Simulation summary

We ran DD-RSH-CAM on a Li-on-Al substitution (Li_Al) in ordered Ga0.75Al0.25P (space group #215) (chemically ordered alloy) (remark: not converged with the cell's size; a charge may not be stable) and found that its charge-state transition level (0/-) referenced to the VBM is 0.49 eV, its charge-state transition level (0/-) under the CBM is 1.88 eV, its charge-state transition level (-/2-) referenced to the VBM is 0.66 eV and its charge-state transition level (-/2-) under the CBM is 1.72 eV.
When Si–N bond cleavage in the silicon nitride cluster model Si(NHSiH3)2(NH2)-NHSiH3 by F⁻ with NH4⁺ in aqueous solution (with 3 extra waters treated explicitly, 1 mol L⁻¹ preassembled etchant, via an associative path other than the lowest path identified) is calculated with ωB97M-V/C-PCM//B3LYP-D4 (remark: this method missed its lab check; ωB97M-V's Si-N barriers are far below those from measured etch rates), the activation free energy at 25 °C (largest rise from the reactants or any earlier minimum) is 57.6 kJ mol⁻¹.
When the aqueous cleavage of the Si-Si bond of SiF-Si at a corner of a ten-atom silicon cage capped with H, as on a (111) face (a cluster model of silicon), by HF2⁻ with NH4⁺ (with 3 extra water molecules treated explicitly, 1 mol L⁻¹ preassembled etchant, via an associative pathway) is calculated with r2SCAN-D4/SMD//B3LYP-D4 (remark: this method missed its lab check; no saddle was found, so a constrained structure stands in for it), the ΔG‡ of TS2 (Si–Si scission, 25 °C) measured from the separated reactants is 88.0 kJ mol⁻¹.
When vanadium diffusion by exchange with a vacancy in Ta2C (tantalum carbide) (space group #164) (on the Ta sublattice, in a pair with one Ta vacancy) is calculated with r2SCAN meta-GGA (remark: this method missed its lab check), the extrinsic diffusion activation energy (fixed vacancy concentration) is 3.18 eV.